First-principles data

Sn3GeSi2N8 [Pm], +3% biaxial strain in the (001) plane by PBEsol -> longest Sn–X distance (X = first-shell neighbor) 2.087 angstrom, out-of-plane strain ε_⊥ for the (001) orientation -2.560 %
SnWO5 [Cc] by r2SCAN -> longest Sn–X distance (X = first-shell neighbor) 2.246 angstrom